According to PBEsol, a neutral lanthanum-site vacancy (V_La) in Mg2LaTe3F in P-6m2 ((0001) biaxial strain ε = +1.6% (indexed on the ordered crystal's axes), 28 atoms per cell, elemental reference states) (remark: doubtful) has an E_f of 6.97 eV.

At the PBEsol level, a neutral Ge-on-Ti antisite (8-fold site) in Ti5Ge3 in P63/mcm (32-atom cell, Ti-rich) shows an E_f of 4.07 eV.